Calculated properties

2H-tungsten(IV) selenide (P63/mmc, #194), under +4.5% shear between [11-20] and [0001] | r²SCAN+D3(BJ) | lowest ω_opt(Γ) (< 0 if imaginary) 18.24 1/cm
CdSeSnTe (P63mc, #186) | r²SCAN+rVV10 (remark: without LO-TO splitting) | ω_max(Γ) 196 1/cm
TiPSe (Immm), on the lattice of ZrPSe | r²SCAN | D(E) averaged from about 0.2 eV below to about 0.2 eV above EF 0.280 states/eV per atom
BaCaCdS3 (Cmcm) | LDA (remark: doubtful: it includes the strain energy of another functional's geometry) | heat of formation -1.71 eV per atom
TaW2 (Cmcm, #63) | PBEsol (remark: without LO-TO splitting) | ω_max(Γ) 214 1/cm
Ag2WSe4 (I-42m) | BEEF-vdW (remark: doubtful: it relaxed to a cell whose proportions differ from the given one's by over 8%) | average volume per atom 31.2 A^3/atom
NTa2Ti (P4/nmm, #129) | HSE06 | calculated Eg 0.00 eV
Ni2AgSn (P63/mmc) | PBEsol | heat of formation -0.03 eV per atom
MgAg2SiSe4 (I-42m), -3% uniaxial strain along [001] | HSE06 | a-axis lattice constant 5.850 Å | length of lattice vector c 11.78 Å | D_calc 4.809 g cm⁻³ | mean nearest-neighbor separation 2.416 Å | shortest Se nearest-neighbour distance 2.285 Å | first-shell Se bond distance (max.) 2.638 Å
AgAuMg2 (P4/mmm, #123) | r²SCAN | 300 K lattice-scattering resistivity in the basal plane 5.011 μΩ cm | ρph(300 K) along c 5.088 μΩ cm | electron-phonon coupling parameter 0.298 | electron mean free path at room temperature 20.02 nm
TeTi2 (P63/mmc, #194) | optB86b-vdW | average volume per atom 19.9 A^3/atom
GeLu2MgO6 (R-3, #148) | HSE06 | calculated minimum direct energy gap 6.360 eV
InLuOSe2 (P4/nmm, #129) | HSE06 | average volume per atom 20.7 A^3/atom
Ag2BaSn3 (P6/mmm, #191) | MS-PBEl | D(E) averaged from about 0.2 eV below to about 0.2 eV above EF 0.423 states/eV per atom
rock-salt lead sulphide | PBEsol | a-axis lattice constant 5.902 Å | D_calc 7.731 g cm⁻³ | mean nearest-neighbor separation 2.951 Å | avg. distance from Pb to its 6 NNs 2.951 Å [experimental value: a = 5.936 Å (galena), density 7.6 g/cm³ (galena)]
GeSi3 (R3m, #160) | HSE06 | calculated Eg 1.10 eV
CaLa2Zn (P4/mmm, #123) | r²SCAN | D(E) averaged from about 0.2 eV below to about 0.2 eV above EF 1.075 states/eV per atom | isotropically averaged Drude plasma energy 2.891 eV | in-plane Drude plasma frequency 2.901 eV | Drude plasma frequency for light polarized along c 2.870 eV | directionally averaged resistivity–mean free path product 20.72 10⁻¹⁶ Ω m² | bulk resistivity × MFP, basal plane 21.18 10⁻¹⁶ Ω m²
InGa6P7 (R3m) | r²SCAN | a-axis lattice constant 3.898 Å | length of lattice vector c 67.04 Å | D_calc 4.234 g cm⁻³ | mean nearest-neighbor separation 2.369 Å | shortest Ga nearest-neighbour distance 2.347 Å | first-shell Ga bond distance (max.) 2.380 Å
GaLiSe4Si (I-4, #82) | PET-OMAD-S (machine-learned potential) | average volume per atom 24.1 A^3/atom
Br8HfZr3 (R3m, #160), at the lattice parameters of HfZr3Cl8 | HSE06+D3 (remark: without LO-TO splitting) | ω_max(Γ) 296 1/cm
AsPd2SiSr (I4mm, #107), at the lattice parameters of SrPd2SiP | PBEsol (remark: without LO-TO splitting) | ω_max(Γ) 367 1/cm
MgTe2Zn (I-42d, #122) | HSE06 | calculated Eg 2.70 eV
S4SnV (R3m, #160) | rVV10 | heat of formation -0.50 eV per atom
Cd2Mg3S2Te3 (R3m, #160) | HISS | calculated minimum direct energy gap 1.833 eV
Cd2HgMgTe4 (Cm, #8) | HSE06 | avg. distance from Cd to its 4 NNs 2.840 Å
As2In5Sb3 (R3m, #160), +1.5% biaxial strain parallel to (11-20), zero out-of-plane strain | r²SCAN0 | calculated minimum direct energy gap 0.362 eV [experimental value: unstrained InAs0.4Sb0.6 (alloy, F-43m): optical gap 0.1 eV (298 K, approximate composition of gap minimum; may be raised by Moss-Burstein shift, optical absorption)]
CrB-type nickel monoboride, under +2.25% shear between [100] and [010] | HSE06 | D(E) averaged from about 0.2 eV below to about 0.2 eV above EF 0.191 states/eV per atom | average Fermi velocity 6.683 10⁵ m/s | strain energy 1.828 meV per atom | shear stress component 3.282 GPa
Mn2V (C2/m, #12), at the lattice parameters of VMo2 | PBEsol (remark: doubtful) | lowest ω_opt(Γ) (< 0 if imaginary) 100.8 1/cm
L12 AlCu3 (Pm-3m) | r²SCAN | lowest ω_opt(Γ) (< 0 if imaginary) 166.5 1/cm
AsB2P (P-4m2, #115), under 12 GPa | GFN1-xTB (tight binding) | average volume per atom 11.7 A^3/atom
Al4Hf6NbTa (C2/m, #12) | PET-OMAD-S (machine-learned potential) | isotropic aggregate VS 2.211 km/s | Debye temperature (elastic) 277.1 K
AgPdZr4 (P4/mmm, #123) | r²SCAN | D_calc 7.753 g cm⁻³ | mean nearest-neighbor separation 2.957 Å | a-axis lattice constant 3.302 Å | length of lattice vector c 11.37 Å | Ag-site bond length averaged over the 8 nearest neighbours 3.017 Å